DFT results

At the HSE06 level, NiP3O9 in P-1 shows a maximum magnitude of the atomic-sphere moment μ(Ni) of 1.81 μB and a maximum magnitude of the atomic-sphere moment μ(O) of 0.43 μB.
According to HSE06, monoclinic KBaMnCl$_5$ in C2/c, #15 has a maximum magnitude of the atomic-sphere moment μ(Mn) of 4.35 μB.
At the HSE06 level, orthorhombic ZnCoGeO$_4$ in Cmcm, #63 shows a maximum magnitude of the atomic-sphere moment μ(Co) of 2.63 μB.
According to HSE06, orthorhombic C$_9$H$_{11}$ClCu$_2$O$_{10}$ in Cmcm, #63 has a maximum magnitude of the atomic-sphere moment μ(Cu) of 0.78 μB.
According to HSE06, monoclinic Li$_2$Co$_3$F$_8$ in C2/m, #12 has a maximum magnitude of the atomic-sphere moment μ(Co) of 2.64 μB.
According to HSE06, rhombohedral RbYbS$_2$ in R-3m, #166 has a maximum magnitude of the atomic-sphere moment μ(Yb) of 0.97 μB.
According to HSE06, tetragonal Sr$_2$CrF$_6$ in P4$_2$/mnm, #136 has a maximum magnitude of the atomic-sphere moment μ(Cr) of 3.19 μB.
At the HSE06 level, C14H10CuN2O11Sr in P-1 shows a maximum magnitude of the atomic-sphere moment μ(Cu) of 0.74 μB.
According to HSE06, NaMnSn2Cl8 in P2/m has a maximum magnitude of the atomic-sphere moment μ(Mn) of 4.42 μB and a maximum magnitude of the atomic-sphere moment μ(Sn) of 0.10 μB.
At the HSE06 level, monoclinic Ag$_3$MoCl$_7$ in Cm, #8 shows a maximum magnitude of the atomic-sphere moment μ(Mo) of 1.39 μB.
According to HSE06, ZnMnCr2O6 in R3 has a maximum magnitude of the atomic-sphere moment μ(Mn) of 2.75 μB and a maximum magnitude of the atomic-sphere moment μ(Cr) of 2.47 μB.
At the HSE06 level, rhombohedral NaNi$_2$RuO$_6$ in R3, #146 shows a maximum magnitude of the atomic-sphere moment μ(Ni) of 1.62 μB, a maximum magnitude of the atomic-sphere moment μ(Ru) of 1.58 μB and a maximum magnitude of the atomic-sphere moment μ(O) of 0.12 μB.
At the HSE06 level, triclinic Mn$_3$OF$_5$ in P1, #1 shows a maximum magnitude of the atomic-sphere moment μ(Mn) of 4.23 μB.
At the HSE06 level, rhombohedral Cs$_2$RbMn$_3$Cl$_9$ in R-3m, #166 shows a maximum magnitude of the atomic-sphere moment μ(Mn) of 4.48 μB.
According to HSE06, triclinic Cu$_2$CoF$_8$ in P-1, #2 has a maximum magnitude of the atomic-sphere moment μ(Co) of 3.16 μB, a maximum magnitude of the atomic-sphere moment μ(Cu) of 1.06 μB and a maximum magnitude of the atomic-sphere moment μ(F) of 0.19 μB.
According to HSE06, rhombohedral manganous sulfite in R-3, #148 has a maximum magnitude of the atomic-sphere moment μ(Mn) of 4.28 μB.
According to HSE06, triclinic TiNbO$_4$ in P-1, #2 has a maximum magnitude of the atomic-sphere moment μ(Ti) of 0.67 μB.
According to HSE06, Mn3Fe2Cr(PO4)6 in P1 has a maximum magnitude of the atomic-sphere moment μ(Fe) of 4.04 μB, a maximum magnitude of the atomic-sphere moment μ(Mn) of 3.31 μB and a maximum magnitude of the atomic-sphere moment μ(Cr) of 2.38 μB.
At the HSE06 level, tetragonal Cs$_4$MnSbCl$_{12}$ in P4/mmm, #123 shows a maximum magnitude of the atomic-sphere moment μ(Mn) of 3.75 μB.
According to HSE06, orthorhombic Rb$_2$NaZnAs$_2$ in Ibam, #72 has a maximum magnitude of the atomic-sphere moment μ(As) of 0.24 μB.
At the HSE06 level, monoclinic SrFePoO$_6$ in C2, #5 shows a maximum magnitude of the atomic-sphere moment μ(Fe) of 3.33 μB and a maximum magnitude of the atomic-sphere moment μ(O) of 0.12 μB.
At the HSE06 level, monoclinic AgHfSi$_2$O$_7$ in C2, #5 shows a maximum magnitude of the atomic-sphere moment μ(Ag) of 0.54 μB.
According to HSE06, orthorhombic KNi(SO$_4$)F in Pna2$_1$, #33 has a maximum magnitude of the atomic-sphere moment μ(Ni) of 1.74 μB.
At the HSE06 level, monoclinic Li$_2$V$_{18}$O$_{39}$ in C2/m, #12 shows a maximum magnitude of the atomic-sphere moment μ(V) of 0.87 μB and a maximum magnitude of the atomic-sphere moment μ(O) of 0.22 μB.